First-principles data

Q: What does r²SCAN+rVV10 give for an antiparallel bilayer of GaSe-type AlTe in AbbA BaaB stacking (sites lettered from the bottom, anions in capitals)?
A: The perpendicular distance between facing atomic planes of neighbouring layers is 3.628 Å, the ω_shear (rigid layers) is 12.3 cm^-1 and the interlayer breathing mode of rigid layers is 23.7 cm^-1.

Task: estimate the r2SCAN result for an ordered alloy with bismuth at a site fraction x = 1/8 on the nitrogen sublattice of AlN in P63mc (B4 parent lattice, cell formula Al8N7Bi, cell symmetry P3m1, total charge 0, shear plane (10-10), shear direction [-12-10], all other stresses zero).
Answer: stored elastic energy under 1.4% shear deformation 0.6 meV/atom, stored elastic energy under 3.5% shear deformation 4.0 meV/atom, stored elastic energy under 7% shear deformation 15.8 meV/atom, stored elastic energy under 10.5% shear deformation 34.3 meV/atom, stored elastic energy under 12.2% shear deformation 45.4 meV/atom and stored elastic energy under 14% shear deformation 57.1 meV/atom